DFT results

cadmium zinc oxide CdZnO2 in P3m1, no. 156, +1.5% biaxial strain in (10-10), no Poisson relaxation / SevenNet-l3i5 (machine-learned potential) / energy relative to the unstrained structure 5.059 meV/atom / mean in-plane stress σ∥ (positive = tensile) 3.585 GPa
titanium platinum silicide Ti3PtSi4 in Pm, no. 6 / PET-OMat-S (machine-learned potential) (remark: without LO-TO splitting) / highest phonon wavenumber at q = 0 (without LO–TO splitting) 439 cm⁻¹
Nb-Mo-Cu compound NbMoCu6 in P-6m2, no. 187 / PET-MAD-S 1.6 (machine-learned potential) (remark: without LO-TO splitting) / highest phonon wavenumber at q = 0 (without LO–TO splitting) 258 cm⁻¹
niobium molybdenum nitride NbMoN2 in P-3m1, no. 164 / PBEsol (remark: doubtful: it includes the strain energy of another functional's geometry) / formation enthalpy -0.93 eV/atom
Hf4ZrS2Se8 in P-3m1, at 3 GPa / PET-OMAD-S+D3(BJ) (machine-learned potential) / atomic volume 20.8 Å^3/atom
WMoS3Te in P3m1 / PBE+D3(BJ) / lowest optical-branch frequency at the BZ center (negative for an imaginary mode) 34.64 cm⁻¹
WNbS3Se in C2/m, no. 12, (100) biaxial strain, ε = -0.75% / GFN1-xTB (tight binding) (remark: doubtful: the cells may differ in a second way, such as a distortion that only some of them made, so their differences needn't come from the stated change) / average DOS within approximately ±0.4 eV of the Fermi level 0.538 states/eV per atom / energy relative to the unstrained structure 0.223 meV/atom
Zn5Cd5S2Se8 in Cm, no. 8 / PBE / atomic volume 25.8 Å^3/atom
NiFeP2Br2 in Pm, no. 6, (001) biaxial strain, ε = -3.6% / r2SCAN (remark: doubtful: it relaxed to a cell whose proportions differ from the given one's by over 8%) / atomic volume 17.2 Å^3/atom
Cd3S2Se in C2 / PBE+D3(BJ) / mass per unit volume 6.037 g cm⁻³ / conventional unit cell angle β 90.17 deg
Au-Ag-In compound AuAg2In in P-6m2, no. 187 / PBEsol / lowest optical-branch frequency at the BZ center (negative for an imaginary mode) 48.94 cm⁻¹
Hf5W3Si6Ge2 in Pmm2, no. 25, uniaxially strained by +2.4% along [010] / PBEsol / average DOS within approximately ±0.4 eV of the Fermi level 0.429 states/eV per atom / energy relative to the unstrained structure 4.051 meV/atom / uniaxial stress σ (positive in tension) 3.387 GPa
Mg-Cd-Pb compound Mg2CdPb in Pmm2, no. 25, -3% biaxial strain in (100), no Poisson relaxation / PBE (remark: doubtful) / energy relative to the unstrained structure 13.75 meV/atom
hafnium tin oxide HfSnO4 in Pmn21, no. 31 / PBEsol / calculated VBM–CBM gap 2.28 eV
cuprite (cuprous oxide), uniaxially strained by -0.75% along [001] / LDA+U (remark: without LO-TO splitting) / highest phonon wavenumber at q = 0 (without LO–TO splitting) 685 cm⁻¹ [experiment: unstrained Cu2O (Pn-3m): highest zone-centre phonon 79 meV (Γ4- (Γ15-) mode)]
lithium copper sulfide LiCuS in P63/mmc, no. 194, (0001) biaxial strain, ε = +1% / PBE / hole effective mass (harmonic mean over directions) 0.280 m0 / energy relative to the unstrained structure 2.074 meV/atom / mean in-plane stress σ∥ (positive = tensile) 2.147 GPa